1. Nb3Se3S (P6_3/m, hexagonal): DFT-r2SCAN density 6.21 g/cm³, energy above competing phases -12 meV/atom, cohesive energy 5.37 eV/atom, states at Fermi level 0.45 per eV per atom
2. Ca4ZnO5 (R-3m): DFT-r2SCAN density 3.96 g/cm³, energy above competing phases 52 meV/atom, cohesive energy 5.24 eV/atom
3. Hf3AuCa24O32 (P4/mmm, tetragonal): DFT-r2SCAN density 4.24 g/cm³, energy above competing phases 23 meV/atom, cohesive energy 5.89 eV/atom
4. Pt3Ca2O8 (C2/m, monoclinic): DFT-r2SCAN density 7.74 g/cm³, energy above competing phases 19 meV/atom, cohesive energy 4.90 eV/atom
5. Ca2NCl (R-3m, rhombohedral): r2SCAN+rVV10 density 2.88 g/cm³, energy above competing phases -143 meV/atom, cohesive energy 4.53 eV/atom
6. TiAl15Y16O48 (P-1, triclinic): r2SCAN0 density 5.43 g/cm³, energy above competing phases 5 meV/atom
7. CuBa2Si (Amm2, orthorhombic): DFT-r2SCAN density 4.90 g/cm³, energy above competing phases 47 meV/atom, cohesive energy 3.45 eV/atom, states at Fermi level 0.65 per eV per atom
8. Cu4Zr3Ge2 (P-62m, hexagonal): r2SCAN+rVV10 density 7.93 g/cm³, energy above competing phases -17 meV/atom, cohesive energy 5.28 eV/atom, states at Fermi level 0.35 per eV per atom